{"compound": "WO2", "space_group": "Fm-3m", "system": "temperature: 300", "method": "Boltzmann equation in the hybrid HSE06", "remark": "without scattering by spins", "average κL at room temperature (HSE06, BTE) [W/m·K]": 43.86, "lattice thermal conductivity along the least conductive direction at room temperature (BTE, HSE06) [W/m·K]": 43.86, "lattice thermal conductivity anisotropy ratio κ_max/κ_min at room temperature (BTE, HSE06)": 1.00}